First-principles data

An O atom (bonded to 3 Ga at 1.82 to 2.32 Å) in a-InGaO (In:Ga = 1:5) (defect-free, quenched sample 2) was studied in r2SCAN (remark: such values missed their lab check; a learned potential made the glass), where its ¹⁷O quadrupolar coupling constant C_Q equals 5.01 MHz and its electric-field-gradient (EFG) asymmetry η equals 0.36. the reaction Ti(CH3CH(CH3)O)4* → Ti(CH3CH(CH3)O)3(CH3C(CH3)O)* + H* on Al-terminated γ-TiAl(110) was studied in r²SCAN+rVV10//rev-vdW-DF2 (remark: this method puts whole depositions too far uphill; the slab's lower magnetic state isn't used), where its reaction energy E_rxn, non-interacting separate adsorbates equals 0.29 eV. the gas-phase dissociative electron attachment e⁻ + AlMe2(OSiH3) → AlMe2 + SiH3O⁻ was studied in B2GP-PLYP-D3(BJ)//ωB97X-D3(BJ) (remark: not checked against measurements), where its E_th (thermochemical, 0 K) equals 2.76 eV. An O atom (bonded to 1 In and 3 Zn; 3.93 Å from the defect) at an O vacancy (charge +2; the missing O was bonded to 3 In and 2 Zn; nearest metals Zn at 2.2 Å, In at 2.4 Å, In at 2.4 Å, Zn at 2.4 Å and In at 2.6 Å) in amorphous In-Zn oxide (In:Zn = 1:2) was studied in r2SCAN (remark: not checked against measurements; a learned potential made the glass; without the cell's charged background, about 0.2 eV higher per unit of positive charge; with the core hole its sign may differ), where its ΔE_B(O 1s, initial state) with respect to the pristine-film O average equals 0.39 eV and its initial-state ΔBE(O 1s) vs. the same atom without the defect equals 0.20 eV. Within PBEsol on r²SCAN geometries, Ti in solid solution in CoSi2 (cobalt silicide) (space group Fm-3m) (rich limits set by the pure elements or spontaneous vacancies, ignoring other compounds) (remark: not checked against measurements) is found to have an equilibrium activation energy for diffusion by the interstitial mechanism, relative to its most stable site (Co-rich limit) of 3.11 eV and an equilibrium activation energy for diffusion by the interstitial mechanism, relative to its most stable site (Si-rich limit) of 3.11 eV. Within scalar-relativistic Hartree-Fock, the He–Na pair (neutral atoms, isolated) (lowest electronic state found, head-on collision, by centre-of-mass energy) (remark: not checked against measurements) is found to have an apsis of the collision at 1 eV of 1.592 Å, an apsis of the collision at 3 eV of 1.296 Å, an apsis of the collision at 10 eV of 1.013 Å, an apsis of the collision at 30 eV of 0.761 Å, an apsis of the collision at 100 eV of 0.4548 Å and an apsis of the collision at 300 eV of 0.2724 Å. Within ωB97X-D3(BJ), the transition state of the gas-phase ligand exchange SnCl4 + Zn(C2H5)2 → Sn(C2H5)Cl3 + Zn(C2H5)Cl (singlet path) is found to have an absolute value of the imaginary frequency of 80 cm⁻¹, an internuclear distance R(Cl–Zn) of the additional bond between the two reactant fragments of 2.88 Å, a Mayer bond order of the additional Cl–Zn bond between the two reactants of 0.13 and a Hirshfeld partial charge summed over the first reactant's atoms of -0.03 e. Within RPBE on rescaled r²SCAN geometries, a freestanding 0.49-nm-thick (11-20)-oriented thin film of MoP (molybdenum phosphide) (space group P-6m2) (3 atomic layers, 300 K, current along [0001]) (remark: not checked against measurements) is found to have a ballistic conductance per unit width for a Fermi level shift of -0.2 eV of 2.11 G₀/nm, a ballistic conductance per unit width for a Fermi level shift of -0.1 eV of 1.49 G₀/nm, a ballistic conductance per unit width for a Fermi level shift of +0.1 eV of 2.40 G₀/nm and a ballistic conductance per unit width for a Fermi level shift of +0.2 eV of 2.59 G₀/nm. Within B3LYP-D4/C-PCM, the third intermediate in the aqueous cleavage of the Si-O bond of SiF3-OSi(OH)3 (a cluster model of SiO2) by HF with HCl (3 further explicit waters, etchant at 1 mol/L, its parts already together, associative path; at this point: adduct) is found to have a d(Si–O) for the bond to the leaving group of 2.010 Å. Interstitial Co (Co_i) in 4H-SiC (4H polytype, charge +1, spin 1, about C3v symmetry, nucleus: Co with 6 C at 2.12 to 2.29 Å and 6 Si at 2.12 to 2.53 Å, part of the defect and with the most spin) was studied in r²SCAN on HSE06 geometries, where its spin density integrated over the atom's Voronoi cell equals 1.592 electrons. the gas-phase dissociative electron attachment e⁻ + InF(OH) → InF⁻ + OH was studied in CCSD(T)//ωB97X-D3(BJ) (remark: not checked against measurements), where its E_th (thermochemical, 0 K) equals 1.26 eV. gaseous GaHMeCl (name: chlorohydrido(methyl)gallium) was studied in ωB97X-D3(BJ), where its ZPE equals 1.199 eV, its lowest vibrational frequency in the harmonic approximation equals 35 cm⁻¹ and its highest normal-mode frequency (harmonic) equals 3166 cm⁻¹. gaseous Al(NCO)3 was studied in PBE0-D3(BJ), where its total dipole moment equals 0.05 D, its energy of the highest occupied molecular orbital equals -8.88 eV, its calculated HOMO–LUMO gap equals 7.31 eV, its E_ZPE equals 110.2 kJ mol⁻¹, its standard molar entropy at 298 K equals 424 J/(mol K) and its ω of the strongest IR band (harmonic) equals 2389 cm⁻¹. Within PBEsol, the Co-substituted Σ5 (310)[001] STGB (Al site) of CsCl-type NiAl (1.29 solute atoms per nm²) (remark: not checked against measurements) is found to have a most-stable-site segregation energy, bulk NiAl same-site reference, negative when bound of -0.42 eV. CH3C(C)CH* + O* → CH2C(C)CH* + OH* on Ru(10-15) was studied in rev-vdW-DF2 (remark: not checked against measurements), where its reaction energy E_rxn, non-interacting separate adsorbates equals 0.65 eV. An N atom (bonded to 2 N) of gaseous benzotriazole (isolated molecule) was studied in r²SCAN on r²SCAN+rVV10 geometries, where its net Bader charge of the nitrogen atom in the ground state equals -0.08 e and its atoms-in-molecules (AIM) charge on N with the core vacancy present and its charge counted equals -0.31 e.